First-principles data

Formula, Space group, Case, Functional, Remark, Result
Mg2TaN3, "Immm, no. 71", -, B3LYP, -, calculated band gap 1.7 eV
AlSiTe3, "P-31m, no. 162", -, r2SCAN+rVV10, -, bulk modulus 30 GPa
Fe2CoNi, "Fm-3m, no. 225", (211) slab, DFT (r2SCAN), -, surface energy 2.4 J/m²
CuFe2GeC2O4F12, C2/c, -, r2SCAN+U+rVV10, -, density 3.31 g/cm³; energy above competing phases 38 meV/atom
LiCoBr2F, "C2/m, no. 12", -, r2SCAN+U, -, largest atomic moment 2.56 μB; magnetisation 0.00 T; lead of parallel spins over the best other order -1 meV per magnetic atom
Ti2TcO6, "Pm, no. 6", -, DFT (r2SCAN), -, formation energy -2.8 eV per atom
CrFe5C3, P2/m, -, DFT-PBEsol, -, net magnetic moment 0.9 μB per atom
Er6CoBr10, "P-1, no. 2", (01-1) slab, r2SCAN+rVV10, -, surface energy 0.3 J/m²
B5AsN4, P1, no spin, r2SCAN+rVV10, -, calculated band gap 0.0 eV
InAl2TiO6, "Pbcn, no. 60", -, r2SCAN+U, the magnetic order is undecided, net magnetic moment 0.1 μB per atom
Ca2Sb2O7, P21, -, hybrid DFT (HSE06), -, calculated least direct gap 2.09 eV
YFe2CAs, "Cmcm, no. 63", -, DFT (r2SCAN), -, largest atomic moment 2.18 μB; magnetisation 0.00 T; size of the spin polarisation at Fermi level 0.00 %; lead of parallel spins over the best other order -312 meV per magnetic atom